Computed values

Measurements on InAs (F-43m) find an ionisation energy of 5.3 eV (photoemission threshold). r²SCAN gives the (001) surface of InAs (space group P42/mnm) (8.6 Å film) an ionization potential (IP) of 5.30 eV.
HLE16 predicts that a (010)-oriented surface of Sc3NO3 (space group #11) (4.7 Å film) has an ionization potential (IP) of 6.12 eV.
LDA gives the (010) surface of KNaPdS2 (space group Cmc21) (22.0 Å film) an ionization potential (IP) of 3.83 eV.
PBEsol predicts that a (110)-oriented surface of Mg2V2O7 (space group #12) (5.0 Å film) has an ionization potential (IP) of 7.47 eV.
LDA predicts that a (001)-oriented surface of HfS2 (space group #227) (12.8 Å film) has an ionization potential (IP) of 6.05 eV.
mBEEF predicts that a (010)-oriented surface of LiPoO2Br (space group #11) (8.2 Å film) has an ionization potential (IP) of 6.96 eV.
r²SCAN gives a (100)-oriented surface of Sc2InN3 (space group #129) (6.4 Å film) an ionization potential (IP) of 3.62 eV.
r²SCAN gives a (001)-oriented surface of UPb2TeO8 (space group #14) (7.9 Å film) an ionization potential (IP) of 6.18 eV.
rVV10 gives a sheet of CdSnSCl2 (space group #63) (1 layer) an ionization potential (IP) of 6.27 eV.
HSE06 predicts that a (110)-oriented surface of KTaO3 (space group #15) (7.8 Å film) has an ionization potential (IP) of 6.07 eV.
PBEsol+D3 predicts that a (010)-oriented surface of La2OS2 (space group #36) (7.6 Å film) has an ionization potential (IP) of 4.50 eV.
r²SCAN gives a (10-10)-oriented surface of Rb2NaRhCl6 (space group #164) (6.0 Å film) an ionization potential (IP) of 5.57 eV.
LDA gives a sheet of SiAs2 an ionization potential (IP) of 5.41 eV.
r²SCAN predicts that a (010)-oriented surface of BaCF (space group #12) (10.8 Å film) (remark: doubtful: the cell isn't fully relaxed) has an ionization potential (IP) of 4.13 eV.
SCAN+rVV10 gives the (100) surface of Cd5SSe4 (space group I-4m2) (8.5 Å film) an ionization potential (IP) of 5.99 eV.
r2SCAN+D3(BJ)-ATM gives a (001)-oriented surface of Ti2GeO6 (space group #136) (8.8 Å film) an ionization potential (IP) of 6.70 eV.
LDA gives the (010) surface of Ca5As4P4 (space group C2/m) (6.0 Å film) an ionization potential (IP) of 3.53 eV.
PBEsol+D3(BJ) gives the (001) surface of BeAs2 (space group P21/c) (11.0 Å film) an ionization potential (IP) of 4.99 eV.
HSE06 predicts that the (100) surface of AgGaO2 (space group Pna21) (13.6 Å film) has an ionization potential (IP) of 6.19 eV.
LDA predicts that a (100)-oriented surface of ordered MgS0.5Se0.5 (space group #59) (7.5 Å film) has an ionization potential (IP) of 5.49 eV.
r²SCAN gives a (11-20)-oriented surface of Pb3SnO6 (space group #148) (11.9 Å film) an ionization potential (IP) of 5.45 eV.
HSE06 predicts that a (11-20)-oriented surface of NaGeBiTe3 (space group #156) (8.6 Å film) has an ionization potential (IP) of 4.84 eV.
r2SCAN+rVV10 predicts that a (001)-oriented surface of Ca4FeO5 (space group #87) (9.4 Å film) (remark: doubtful: the run may have ended in a false, metastable or unconverged electronic or spin state) has an ionization potential (IP) of 1.74 eV.
LDA gives a sheet of WMoS3Se (space group #8) (1 layer) (remark: doubtful) an ionization potential (IP) of 6.11 eV.
r²SCAN gives a (010)-oriented surface of Ag2Se (space group #62) (4.8 Å film) an ionization potential (IP) of 5.79 eV.
r²SCAN predicts that a (110)-oriented surface of Al2CO (space group #122) (9.4 Å film) has an ionization potential (IP) of 5.13 eV.
HSE06 gives a (010)-oriented surface of In3PSb2 (space group #8) (20.1 Å film) an ionization potential (IP) of 4.85 eV.
r²SCAN predicts that a (11-20)-oriented surface of RbK3Na2As2 (space group #156) (13.3 Å film) has an ionization potential (IP) of 2.76 eV.
optB88-vdW predicts that a (010)-oriented surface of Al2B2N3As (space group #8) (4.0 Å film) (remark: doubtful: a label or description may not fit the structure that was computed) has an ionization potential (IP) of 4.55 eV.
HSE06 gives a (110)-oriented surface of LiCdBO3 (space group #2) (13.1 Å film) an ionization potential (IP) of 6.14 eV.
HSE06 gives a (110) film of ordered GaP0.5As0.5 (about 10 Å thick) an ionization potential (IP) of 5.19 eV.
HSEsol predicts that a sheet of As5P (space group #39) (1 layer) (remark: doubtful) has an ionization potential (IP) of 4.69 eV.